HSE06 on r2SCAN geometries predicts that an O atom (bonded to 2 Ga and 2 Zn at 1.85 to 2.08 Å) in amorphous Ga-Zn oxide (Ga:Zn = 1:2) (defect-free, quenched sample 1) (remark: such values missed their lab check; a learned potential made the glass) has a ¹⁷O NMR quadrupolar coupling parameter C_Q of -4.09 MHz.